First-principles data

According to r²SCAN, ScCo2SiB in I4mm has a volume of 11.6 Å³ per atom.

According to r²SCAN, Na3U2HfN6 in No. 12 has a volume of 14.1 Å³ per atom.